K3Ti8O8N4 in P-3m1, no. 164, (0001)-oriented surface by r2SCAN → work function Φ 2.38 eV
WRe2N3 in P4/mmm, no. 123 by r2SCAN → bulk elastic modulus 390 GPa
CoNi7Si8 in P-1, (001) surface, no spin by r2SCAN → surface energy γ 2.04 J/m^2
Zr3Al2Ge3S in Pmmn, no. 59 by a learned potential, on a structure that the potential relaxed and DFT didn't → equilibrium volume V0 from ML force field relaxation only (no DFT relaxation) 18.03 Å³/atom, MLIP formation energy (MLIP-relaxed structure, no DFT relaxation) -0.770 eV/atom, ΔE_MLIP vs. competing phases (MLIP-relaxed, not DFT-relaxed) 100 meV per atom
Ag2BeSiS4 in I-4, no. 82, (101)-oriented surface by r2SCAN → surface energy γ 0.47 J/m^2
LiZrTiTaC2S2 in R3m, no. 160 by PBEsol → bulk elastic modulus 137 GPa
GaMoO3 in C2/c, no. 15 by r2SCAN+U → heat of formation -1.97 eV/atom
CuCr2Se4 in Fd-3m by r2SCAN → heat of formation -0.71 eV/atom
CaY14HfON15 in P4/mmm, no. 123 by r2SCAN+rVV10 → mean atomic volume 14.3 Å³/atom
Ca3MgCdO5 in I4mm, no. 107, substitutional sodium on the calcium site by r2SCAN, against HSE06's band edges → dopant acceptor ionization energy EA − EV 0.79 eV, deepest defect level measured from the nearest band edge 0.79 eV
Na4Cu6Mg2As4SeS12 in I-42m, no. 121 by r2SCAN → ρ_calc 3.26 g/cm³, ΔE vs. competing phases 92 meV per atom, cohesive energy of the solid 3.41 eV/atom
Ag3F2 in C2/m, no. 12, (001)-oriented surface by r2SCAN → r2SCAN-calculated energy of nondissociative adsorption of H2 -0.09 eV